BH₂N(C(CH₃)(NCH(CH₃)₂))(CH(CH₃)₂)* → iPr-amd* + BH₂* on Co(0001), iPr-amd: N,N'-diisopropylacetamidinate
functional: harmonic transition-state theory on optB88-vdW//rev-vdW-DF2
remark: the same calculation in rev-vdW-DF2 missed its lab check on barriers; a lower, chelated state may have been missed
log10 of the forward rate constant in s⁻¹ at 200 °C: 3.6
log10 of the forward rate constant in s⁻¹ at 300 °C: 5.4
log10 of the forward rate constant in s⁻¹ at 400 °C: 6.6

amorphous InGaZnO₄ surface model (OH coverage = 6.9 nm⁻²), band of the O-H stretch of weakly hydrogen-bonded OH bonded to Ga (one mode per cell) at the reacting site before the step O-GaMe2* + H2O → O-GaMe(OH)* + CH4 (earlier: GaMe3 binds at O-H and loses Me as CH4), 1.2 nm² supercell
functional: PBEsol
remark: not checked against measurements; one small patch, and a learned potential made the glass; noisy force constants; rough, from few k-points
infrared intensity per cell, sum of the two in-plane polarizations: 400 km/mol

HfO₂(-111) (monoclinic, hydroxylated, terminal OH 2.3/nm², bridging OH 2.3/nm²), band of the Si-Cl stretch of Cl bonded to Si (mixed with the skeletal bend at Si bonded to three Cl and two O; one mode per cell) at the reacting site after the step O-H* + SiCl4 → O-SiCl3* + HCl, 1.3 nm² supercell
functional: rev-vdW-DF2
remark: not checked against measurements; the product may have lower forms
infrared band strength per cell for out-of-plane polarisation: 24 km/mol

parallel bilayer of CdI2-type ZnBr2 on HfSe2 in AbC CaB stacking, stacking listed bottom to top, anions in uppercase, layers strained to a common in-plane lattice constant
functional: r²SCAN+rVV10
remark: not checked against measurements
bilayer energy minus that of the AbC AbC stacking sequence: 64.81 meV per unit cell
interlayer gap Δz between the interfacial atomic planes: 3.814 Å
dipole potential step (upper vacuum relative to lower vacuum): 88.0 mV

the reaction SiF4* → SiF3* + F* on Ru/Si-terminated CsCl-type RuSi(110) precovered with 3.1 Cl per nm², 0.97 nm² cell
functional: harmonic transition-state theory on r²SCAN+rVV10//rev-vdW-DF2
remark: the same calculation in rev-vdW-DF2 missed its lab check on clean surfaces' barriers; DFT didn't follow the whole path
log10 of the forward rate constant in s⁻¹ at 200 °C: 3.4
log10 of the forward rate constant in s⁻¹ at 300 °C: 4.9
log10 of the forward rate constant in s⁻¹ at 400 °C: 6.0
log₁₀(k_−1/s⁻¹), reverse step, per site with θ = 1 for each reacting adsorbate, T = 300 °C: 2.3
common logarithm of the reaction probability per surface collision from the gas phase at 300 °C, layer blocking not included: -7.4

a-In–Ga–Zn–O with cation ratio In:Ga:Zn = 2:3:1, O atom (bonded to 4 In; 2.83 Å from the defect) at an O vacancy (charge +2; the missing O was bonded to 2 In, 1 Ga and 1 Zn; nearest metals In at 2.3 Å, In at 2.6 Å, Zn at 2.7 Å, Ga at 2.7 Å and In at 3.4 Å)
functional: r2SCAN
remark: such values missed their lab check; a learned potential made the glass
¹⁷O NMR quadrupolar coupling parameter C_Q: -1.90 MHz
EFG tensor asymmetry: 0.38

clean anatase TiO₂(101) surface, surface Ti atom (bonded to 5 O, and to S of the adsorbate; 0.8 Å below the adsorbate-free surface's top heavy atom) beside intact adsorbed BuSH, adsorbed at a surface density of 0.86 × 10¹⁴ per cm²
functional: HSE06 ΔSCF on r²SCAN+rVV10 geometries
remark: its lab check passed, but had no case like this; its calibration, in a metal, may not carry over; less sure for a transition metal in a compound
binding energy Eb of the titanium 2p3/2 level with respect to the vacuum level of the surface without adsorbates (calibrated to one measured line): 463.49 eV

clean alpha-Al₂O₃ (1-102), ordered monolayer of the sulfonic acid C8H18O3S (R-SO3H → RSO3* + H*, R = octyl, H* on a surface anion), surface density 4.11 molecules per nm², 1 in each cell
functional: rev-vdW-DF2
remark: this kind of calculation missed its lab check; such tilts were far too large
chain tilt angle from the surface normal: 41 °

SiO2 on Si0.75Ge0.25(110) strained to Si, Si atom (bonded to 1 O at 1.87 Å and 3 Si at 2.34 to 2.38 Å; 2.5 Å from the defect's centre; 0.8 Å into the Si0.75Ge0.25 from the interface) at interstitial H (charge +1; 1.2 Å into the amorphous SiO2 from the interface) in a stack
functional: HSE06
remark: one small model of the interface
IAO atomic charge of silicon in the electronic ground state: 0.35 e

reaction (CH₃)₂NNH₂* → CH₃N(CH₂)NH₂* + H* on Ru(0001) precovered with 1.3 DMBD per nm², 1.59 nm² cell, dmbd: 2,3-dimethylbutadiene
functional: harmonic transition-state theory on rev-vdW-DF2
remark: this method missed its lab check on clean surfaces' barriers; may be too fast, as any rise to the separated fragments isn't counted
log10 of the forward rate constant in s⁻¹ at 200 °C: 7.5
log10 of the forward rate constant in s⁻¹ at 300 °C: 8.4
log10 of the forward rate constant in s⁻¹ at 400 °C: 9.0

Al-site-doped AlP (F-43m) with 3.8×10²⁰ Cd atoms per cm³ (1.56% of that sublattice), neutral dopants in a periodic supercell, undoped r2SCAN lattice parameters, without SOC
functional: LAK on r²SCAN geometries
remark: not checked against measurements; its carriers are neither clearly free nor bound; the valence band edge is ill-defined
doping-induced valence-band-edge shift ΔEv for the lowest split component (minority spin): -0.145 eV
spectral weight of the lowest sublevel of the split VB edge for minority spin: 44 %
minority-spin VB edge shift (doped − undoped), second-lowest split level: 0.176 eV
spectral weight of the 2nd-lowest sublevel of the split VB edge for minority spin: 54 %

AlN (aluminium nitride), substitutional Si on the Al site complexed with substitutional Hf on the Al site, charge -1, spin 1/2, about Cs symmetry, nucleus: Al with 4 N at 1.86 to 1.89 Å, 3.36 Å from the atom with the most spin, mean of 2 alike
functional: HSE06
²⁷Al nuclear quadrupole coupling constant (NQCC): -2.08 MHz
asymmetry parameter of the electric-field-gradient (EFG) tensor: 0.73
atomic spin population (Voronoi partitioning): 0.007 electrons
local s-channel spin population (PAW-sphere projection): 0.003 electrons
spin-up minus spin-down p occupation in the atom's PAW sphere: 0.003 electrons
Nd↑ − Nd↓ in the atom's PAW sphere: 0.001 electrons

freestanding ZrO₂ membrane with (001) faces and 6 cation layers, derived from the polar oIII polymorph (Pca2_1), unpassivated film, in-plane lattice biaxially strained by -1.5%, c is the polar axis, surface names follow its pre-relaxation polarization
functional: r²SCAN+rVV10
remark: this method missed its lab check; the film left that phase as it relaxed, and what it became depends on the search
(d_1,2 − d_bulk)/d_bulk for cation planes numbered from the +P face: 5.0 %
(d_2,3 − d_bulk)/d_bulk for cation planes numbered from the +P face: 4.6 %
(d_3,4 − d_bulk)/d_bulk for cation planes numbered from the +P face: 4.5 %
(d_4,5 − d_bulk)/d_bulk for cation planes numbered from the +P face: 4.6 %
(d_5,6 − d_bulk)/d_bulk for cation planes numbered from the +P face: 5.0 %

zinc-blende CdS (space group F-43m), interstitial Pt
functional: G0W0 from r²SCAN + r²SCAN relaxation energies
remark: a lower state may be missing; spin-orbit coupling matters here, and is left out; less sure for a partly filled d or f shell; not converged with the cell's size; not checked against measurements
(+2/+1) double donor level above the valence band: 0.51 eV
(+1/0) donor level above the valence band: 1.12 eV

amorphous Ga-Zn oxide (Ga:Zn = 1:5), Zn atom (with a share of the trapped electrons; neighbours O at 1.96, 1.97 and 2.04 Å; nearest metal Zn at 2.51 Å; 1.63 Å from the defect) at an O vacancy (charge 0; the missing O was bonded to 1 Ga and 3 Zn; nearest metals Zn at 1.5 Å, Zn at 1.6 Å, Zn at 1.6 Å, Ga at 2.6 Å and Zn at 3.2 Å)
functional: LAK on r²SCAN geometries
remark: such values missed their lab check; a learned potential made the glass; the sign means little, as η is near 1
⁶⁷Zn NMR quadrupolar coupling parameter C_Q: 14.0 MHz
EFG tensor asymmetry: 0.93

t-HfO₂:Tb (P42/nmc) with 6.25% Tb on the cation sublattice and 1.56% charge-compensating V_O on the O sublattice, no applied stress, one SQS realization with cell contents Hf₃₀Tb₂O₆₃
functional: r2SCAN
remark: the same calculation in r2SCAN+rVV10 missed its lab check; the tetragonal cell has distorted in this method
energy difference from the polar Pca2_1 phase, E − E(Pca2_1): 38.1 meV per formula unit

freestanding (211)-oriented antipolar Pbca Hf₀.₅Zr₀.₅O₂ thin film with a thickness of 5 cation layers, (hkl) in the 10.0 × 5.2 × 5.1 Å cell setting, Hf/Zr ordered in alternate planes, in-plane εxx = εyy = +3%, no adsorbates
functional: r²SCAN+rVV10
remark: not checked against measurements; it may have no barrier to the lower form; only metastable
average Bader charge on the cations of cation plane 1, counting from the surface of higher vacuum energy: 2.62 e
average Bader charge on the cations of cation plane 2, counting from the surface of higher vacuum energy: 2.66 e
average Bader charge on the cations of cation plane 3, counting from the surface of higher vacuum energy: 2.67 e
average Bader charge on the cations of cation plane 4, counting from the surface of higher vacuum energy: 2.67 e
average Bader charge on the cations of cation plane 5, counting from the surface of higher vacuum energy: 2.62 e

amorphous In-Zn oxide (In:Zn = 5:1), O atom (bonded to 3 In and 1 Zn; 3.17 Å from the defect) at an O vacancy holding one H (charge -1; as H on metal; the missing O was bonded to 3 In; nearest metals In at 1.7 Å, In at 2.0 Å, In at 2.3 Å, In at 2.9 Å and Zn at 3.4 Å)
functional: r2SCAN
remark: such values missed their lab check; a learned potential made the glass; the structure isn't a minimum in HSE06; it may ionize in a larger cell; metals trap two of the electrons, and in HSE06 such forms are almost never as stable as charge +1
¹⁷O NMR quadrupolar coupling parameter C_Q: 4.78 MHz
EFG tensor asymmetry: 0.19

α-cristobalite SiO2(101) with 4.9 single silanols per nm², loss peak (mostly the O-H stretch of weakly hydrogen-bonded OH bonded to Si; the lower in wavenumber of 2 such) in the infrared difference spectrum (after less before, reacting groups only, field normal to the surface, 20 cm-1 line width) of the step O-H* + Mo(NMe2)4 → O-Mo(NMe2)3* + HNMe2, 1.6 nm² cell
functional: r²SCAN+rVV10
remark: not checked against measurements; the product may have lower forms
IR band strength lost per cell, taken as that of one line with the same peak amplitude: 36 km/mol

SiH3 adsorbed on Si-terminated tetragonal WSi2(112) precovered with 4.8 CH3 per nm², 1.24 nm² cell
functional: rev-vdW-DF2
sum of net atomic Bader charges over the adsorbate: -0.17 e
adsorption-induced work function change: 0.16 eV
ω_max of the adsorbate (harmonic): 2093 cm⁻¹

ferroelectric LiNbO3 (space group R3c), Rh on Nb's site
functional: r²SCAN with HSE06 band edges
zero-phonon transition energy for hole capture by the q = -2 defect: 2.56 eV
reorganization energy for hole capture by the q = -2 defect: 0.62 eV
mean phonon energy ħω for hole capture at q = -2: 87 meV
lower limit of the Huang-Rhys parameter for hole capture at q = -2: 7.2
classical NMP hole-capture barrier (initial charge state -2): 1.51 eV
FWHM at 300 K of the luminescence from hole capture by a centre of charge -2: 0.57 eV

Ru2Al3 (space group I4/mmm), La migration by the vacancy mechanism, on Ru's site, paired with a vacancy of Ru
functional: r2SCAN
remark: not checked against measurements; activation energies built on it missed their lab check
barrier to migration parallel to the (001) plane: 4.13 eV
upper bound on the barrier to 3D long-range migration, Em: 8.35 eV
peak energy of the highest impurity–vacancy exchange step, measured from the most strongly bound impurity–vacancy pair: 4.13 eV

hexagonal La2O3 (space group P-3m1), Ge on La's site next to a vacancy of La, charge -1, spin 1/2, about C1 symmetry, nucleus: O with 1 Ge at 1.76 Å and 3 La at 2.56 to 2.95 Å, 2.66 Å from the atom with the most spin
functional: HSE06
remark: this charge is never the stable one
smallest-magnitude principal value of the ¹⁷O hyperfine tensor: -3.75 MHz
intermediate-magnitude principal value of the ¹⁷O hyperfine tensor: -3.87 MHz
largest-magnitude principal value of the ¹⁷O hyperfine tensor: -45.9 MHz
core contribution to the ¹⁷O Fermi contact term: 11.9 MHz

PF₂* → PF* + F* on the Si-terminated Mo₅Si₃(110) surface
functional: RPBE//rev-vdW-DF2
remark: not checked against measurements
energy of reaction with all species adsorbed separately: 0.00 eV

C (carbon) (space group Fd-3m), substitutional Ir, charge 0, spin 1/2, about C3v symmetry, nucleus: C with 3 C at 1.50 Å and 1 Ir at 1.84 Å, 1.84 Å from the atom with the most spin
functional: HSE06
smallest-magnitude principal component of the carbon-13 HFC tensor: 14.0 MHz
intermediate-magnitude principal value of the ¹³C hyperfine tensor: 14.0 MHz
A(¹³C) principal value (largest in magnitude): 116 MHz
core-polarization contribution to the ¹³C isotropic hyperfine coupling constant: -40.9 MHz

ligand-exchange pathway from Ta(CH₃O)₅ + AlCl₃ to Ta(CH₃O)₄Cl + Al(CH₃O)Cl₂ in the gas phase
functional: ωB97M-V//ωB97X-D3(BJ)
κ_Eckart (highest TS, 100 °C): 1
κ_Eckart (highest TS, 200 °C): 1
κ_Eckart (highest TS, 300 °C): 1
κ_Eckart (highest TS, 400 °C): 1

zincblende zinc monosulfide, missing S atom complexed with substitutional Al on the Zn site, charge -1, atom: Al with 3 S at 2.32 to 2.43 Å and 1 Zn at 2.49 Å, part of the defect
functional: r2SCAN
ground-state Bader charge of Al: 1.79 e

amorphous oxide of In and Ga in the atomic ratio 1:2, O atom (neighbours Ga at 1.85 Å (which has 4 O), Ga at 1.97 Å (4 O), Ga at 2.35 Å (5 O), In at 2.42 Å (6 O); 2.65 Å from the defect) at an O vacancy (charge +1; the missing O was bonded to 1 In and 2 Ga; nearest metals Ga at 2.0 Å, In at 2.0 Å, Ga at 2.5 Å, Ga at 3.0 Å and Ga at 3.4 Å)
functional: LAK on r²SCAN geometries
remark: not checked against measurements; a learned potential made the glass; this form is never the stable one in HSE06
Fermi contact coupling A_iso of ¹⁷O: -41.6 MHz
¹⁷O hyperfine principal value (smallest in magnitude): -32.7 MHz
intermediate-magnitude principal value of the ¹⁷O hyperfine tensor: -32.8 MHz
largest-magnitude principal value of the ¹⁷O hyperfine tensor: -59.1 MHz

gaseous CHFCl, name: chlorofluoromethyl radical
functional: binary-encounter-Bethe (BEB) theory on G0W0 levels//ωB97X-D3(BJ)
remark: not checked against measurements
σ_ion (total, electron impact, 70 eV): 6.46 Å²
σ_ion (total, electron impact, 100 eV): 6.48 Å²
σ_ion (total, electron impact, 200 eV): 5.37 Å²
σ_ion (total, electron impact, 500 eV): 3.27 Å²
σ_ion (total, electron impact, 1000 eV): 2.01 Å²

amorphous oxide of In and Zn in the atomic ratio 1:3, O atom (bonded to 2 In and 2 Zn; 3.84 Å from the defect) at an O vacancy (charge 0; the missing O was bonded to 3 In and 1 Zn; nearest metals In at 1.8 Å, In at 2.0 Å, Zn at 2.5 Å, In at 2.7 Å and In at 3.5 Å)
functional: LAK on r²SCAN geometries
remark: such values missed their lab check; a learned potential made the glass; it may ionize in a larger cell
¹⁷O NMR quadrupolar coupling parameter C_Q: 1.61 MHz

Al-site-doped AlSb (F-43m) with 5.4×10²⁰ Be atoms per cm³ (3.12% of that sublattice), without spin-orbit coupling, r2SCAN+rVV10 cell size and shape kept as before doping, periodically spaced neutral dopants
functional: TASK on r²SCAN geometries
remark: the same calculation in HSE06 missed its lab check
hole conductivity effective mass: 0.409 mₑ
unscreened plasma frequency: 1.34 eV

O₂Si≡Si• centre near the SiO₂/Si(110) interface, 1.4 Å into the amorphous SiO2 from interface 1, total charge 0, reaction: Si-Cl + H2O → Si-OH + HCl
functional: r2SCAN
remark: one path at one site in one model; a higher saddle may be missing; not checked against measurements
transition-state energy relative to the isolated neutral passivated site and gas-phase H₂O: 0.82 eV